When a (101) slab of Nb8Au (I4/mmm) (12.7 Å film) is calculated with HSE06, the calculated band gap is 0.00 eV. We ran PBEsol+DMFT on a neutral fluorine vacancy (V_F) (4-fold site) in AgNi2GaF8 (Cmmm) (24-atom cell) and found that its largest lasting moment of a d shell in the paramagnet is 1.944 μB and its largest instantaneous moment of a d shell is 1.959 μB. When a neutral chlorine vacancy (V_Cl) in RbBrCl2 (R-3m) (48-atom cell, from the pure elements) is calculated with mBEEF (remark: doubtful: it includes the strain energy of another functional's geometry), the formation energy is 1.30 eV. We ran r2SCAN on a (11-20) slab of BaZnSn (P63/mmc) (9.3 Å film) and found that its mean distance to the nearest neighbour is 2.883 Å, its distance between the film's outermost nuclei is 7.139 Å and its shortest distance between two atoms is 2.559 Å. When HfSc2Ru4In (C2/m) is calculated with r2SCAN+SOC, the calculated band gap is 0.00 eV. When Li3PS2O2 (Fmm2) is calculated with PBEsol, the volume is 13.8 Å³/atom. When a (010) slab of IrPTe (Pca21) (12.1 Å film) is calculated with HSE06, the electron affinity is 4.13 eV. When a (11-20) slab of MnNi3Ga2 (P-3m1) (8.1 Å film) is calculated with r2SCAN, the mean distance to the nearest neighbour is 2.437 Å, the distance between the film's outermost nuclei is 6.371 Å and the shortest distance between two atoms is 2.395 Å. When Bi2Sb2STe5 (P2/m) is calculated with HSE06+D3, the calculated smallest direct gap is 0.470 eV and the hole mass (harmonic mean over directions) is 0.127 m_e. When aluminum substituting for tin (Al_Sn) (next to 3 Pd and 3 Rh) in La2Rh3PdSn2 (P3m1) (1 in 8) is calculated with OFR2, the density of states within about 0.4 eV of the Fermi level is 0.595 states/eV per atom. When Cr2Ga2Se5S (Cm) is calculated with r2SCAN+rVV10, the density is 5.101 g/cm³, the mean distance to the nearest neighbour is 2.379 Å, the lattice constant a is 19.18 Å, the lattice constant b is 3.745 Å, the lattice constant c is 6.078 Å and the β of the conventional cell is 90.82 °. We ran r2SCAN on Zr3TiO8 (Cmmm) and found that its volume is 12.2 Å³/atom. We ran SOGGA on a (311) film of PtAl2 (about 7 Å thick, with In for the outermost Al) and found that its work function is 4.32 eV. When a neutral Al-on-V antisite in VMnAl2 (P4/mmm) (32-atom cell) is calculated with r2SCAN+rVV10 (remark: doubtful), the density of states within about 0.4 eV of the Fermi level is 0.492 states/eV per atom, the spin polarisation near the Fermi level is -22.66 %, the net spin moment of the cell is 24.44 μB and the largest spin moment on one atom is 3.094 μB. When iodine substituting for sulfur (I_S) in orthorhombic silicon disulfide (1 in 24) is calculated with HSE06+D3(BJ), the calculated widest gap near the Fermi level is 2.437 eV, the calculated gap between filled and empty levels is 0.775 eV, the net spin moment of the cell is 1 μB and the largest spin moment on one atom is 0.139 μB. When Cd4ZnTe5 (I-4) is calculated with PBEsol, the lattice constant a is 10.12 Å and the lattice constant c is 6.407 Å. When a (100) slab of La4BBrCl4 (C2/m) (8.6 Å film) is calculated with r2SCAN+SOC (remark: doubtful: it includes the strain energy of another functional's geometry), the surface energy is 0.13 J/m2. We ran vdW-DF3-opt1 on the (010) surface of La5PAs4 (Immm) (12.2 Å film) and found that its density of states within about 0.2 eV of the Fermi level is 0.050 states/eV per atom. We ran LDA on a (10-11) slab of Ir2Cu3 (R-3m) (9.2 Å film) (remark: doubtful: it includes the strain energy of another functional's geometry) and found that its surface energy is 2.96 J/m2. When bismuth substituting for tellurium (Bi_Te) (site 2 of 2) in RbTe (P-62m) (1 in 18) is calculated with DSH, the calculated widest gap near the Fermi level is 1.779 eV, the calculated gap between filled and empty levels is 1.779 eV, the net spin moment of the cell is 1 μB and the largest spin moment on one atom is 0.399 μB. When a (11-20) slab of CdIn4P4Se (R3m) (8.4 Å film) is calculated with mBEEF, the ionization energy is 5.72 eV. We ran GW (G0W0@r2SCAN) on CaSn2O3 (Pnma) and found that its calculated widest gap near the Fermi level is 2.329 eV and its calculated gap between filled and empty levels is 2.329 eV. When gallium vanadate (C2/m) is calculated with r2SCAN, the calculated smallest direct gap is 2.689 eV. We ran r2SCAN on yttrium substituting for tantalum (Y_Ta) in A15 Ta3Au (Pm-3n) (1 in 24) and found that its lattice constant a is 5.234 Å, its mean distance from the doped site to its 14 nearest neighbours is 3.100 Å and its change in volume per atom is 1.369 %. We ran HSE12s on a neutral oxygen interstitial (O_i) in Ta2W2VC5 (I4/mmm) (50-atom cell) (remark: doubtful: the cells may differ in a second way, such as a distortion that only some of them made, so their differences needn't come from the stated change) and found that its density of states within about 0.4 eV of the Fermi level is 0.320 states/eV per atom. When germanium substituting for niobium (Ge_Nb) (8-fold site) in MgTiNb2O8 (C2) (1 in 4) is calculated with mBJ, the calculated widest gap near the Fermi level is 2.614 eV and the calculated gap between filled and empty levels is 0.213 eV. We ran PBEsol on Li3AgHg2Si2Se8 (P1) and found that its mean electron effective mass is 0.17 m_e. When HfTi4C2N3 (I4mm) is calculated with HSE06, the density of states within about 0.2 eV of the Fermi level is 0.266 states/eV per atom. We ran r2SCAN on Cd2Zn3S5 (C2) and found that its volume is 21.7 Å³/atom. When the (010) surface of monoclinic ScOF (P21/c) (7.7 Å film) is calculated with HSE06, the electron affinity is 1.18 eV. We ran LDA on a (0001) slab of Sc3Rh2 (P-3m1) (5.5 Å film) and found that its calculated band gap is 0.00 eV. When a neutral molybdenum antisite on the niobium site (Mo_Nb) (site 2 of 2) in TaNb2MoS8 (Pmm2) (24-atom cell, from the pure elements) is calculated with rVV10, the formation energy is 0.62 eV.